Calculated properties

r²SCAN gives CsRb2MnO4 (I-42m) (at 1 GPa) a calculated band gap of 2.0 eV.
LDA predicts that tetragonal Sr5Ag (P4/mmm) has a calculated band gap of 0.0 eV.
DD-r²SCANH predicts that monoclinic MgGeTl2In2O8 (Cm) has a calculated band gap of 1.8 eV.